DFT results

ThNi2Si2 (I4/mmm) / DFT-r2SCAN / magnetization M: 0.00 μ_B/atom
Mg2HfTi2CN4 (R-3m) / DFT-r2SCAN / average volume per atom: 10.4 Å^3/atom
Cu3S2 (0001) (R-3m), slab: large / RPBE / RPBE-calculated hydrogen adsorption energy ΔE_H*: 0.55 eV
Ta10C9 (R-3m) / DFT-r2SCAN / magnetization M: 0.00 μ_B/atom
SrMg2Se3 (P-3m1) / DD-RSH-CAM with spin-orbit coupling / calculated Eg: 3.42 eV
Mg3Os2O8 (C2/m) / DFT-r2SCAN / ΔHf: -1.98 eV per atom
(COTe)(CO2)7 (R3) / DFT-r2SCAN / magnetization M: 0.00 μ_B/atom
Ba2HfO4 (I4/mmm) / DFT-PBEsol / ΔHf: -3.21 eV per atom
La3AgO6 (P2/m) / HSEsol / calculated Eg: 2.63 eV
AlAs (Pbca) / r2SCAN+rVV10 / G: 32 GPa / Young's modulus of elasticity: 84 GPa; vs experimental value: AlAs (F-43m): shear modulus 44 GPa, Young's modulus 116 GPa
Al3O4(OH) (Cc) / DFT-r2SCAN / optical dielectric constant calculated with r2SCAN: 3.00
Hg4CdTe5 (P21) / r2SCAN+rVV10 / average volume per atom: 38.5 Å^3/atom
Hf5W3O19 (C2) / DFT-r2SCAN / bulk modulus K: 129 GPa
Al2GeO5 (10-1) (Cc) / DFT-r2SCAN (remark: may be polar) / surface formation energy: 1.72 J/m2
ScSnO2 (R-3m) / DFT-r2SCAN / bulk modulus K: 128 GPa
CdZnS2 (Pmn21) / DFT-HSE06 / calculated Eg^dir: 2.62 eV / calculated energy gap including spin-orbit interaction: 2.62 eV